Computed values

We ran transition-state theory on r2SCAN+rVV10 on the ligand transfer F* + Al(CH3)3 → CH3* + AlF(CH3)2, which hands CH3 to a top Si atom (originally bonded to 3 O and 1 F) on a-SiO2 with 4.1 F/nm² (1.45 nm² cell) (remark: this method missed its lab check on barriers; one patch of a glass that a learned potential made) and found that its base-10 logarithm of the forward rate per unoccupied site in s⁻¹, from the gas at 1 Torr, 150 °C is -4.4, its base-10 logarithm of the forward rate per unoccupied site in s⁻¹, from the gas at 1 Torr, 250 °C is -3.7, its base-10 logarithm of the forward rate per unoccupied site in s⁻¹, from the gas at 1 Torr, 350 °C is -3.3, its base-10 logarithm of the forward rate constant in s⁻¹ at 150 °C, with the adsorbed state as the initial state is 0.5, its base-10 logarithm of the forward rate constant in s⁻¹ at 250 °C, with the adsorbed state as the initial state is 2.4 and its base-10 logarithm of the forward rate constant in s⁻¹ at 350 °C, with the adsorbed state as the initial state is 3.7.
We ran transition-state theory on RPBE//r2SCAN+rVV10 on the reaction Si2H6(g) → Si2H5* + H* (dissociative adsorption) at the two atoms of one dimer (bare Si and bare Si) on clean Si(001)-(2×1) surface, ε_xx = ε_yy = −3.0% (2.22 nm² cell) (remark: r2SCAN+rVV10 missed its lab check on barriers) and found that its log10 of the rate in s⁻¹ per unoccupied site for gas-phase reactant at 1 Torr crossing the barrier at 400 °C is -2.2, its log10 of the rate in s⁻¹ per unoccupied site for gas-phase reactant at 1 Torr crossing the barrier at 600 °C is -1.5, its log10 of the rate in s⁻¹ per unoccupied site for gas-phase reactant at 1 Torr crossing the barrier at 800 °C is -0.9 and its log10 of the rate in s⁻¹ per unoccupied site for gas-phase reactant at 1 Torr crossing the barrier at 1000 °C is -0.5.